NbMoS₂Se₂ (P3m1, no. 156) by rev-vdW-DF2 → Fermi-level density of states 0.508 states/eV per atom
GaAlPSb (P3m1, no. 156) by PBE+D3 → G_VRH 36.31 GPa, Hill-averaged Young's modulus 91.34 GPa, stiffness matrix element C11 116.6 GPa, stiffness matrix element C12 40.60 GPa, stiffness matrix element C13 27.88 GPa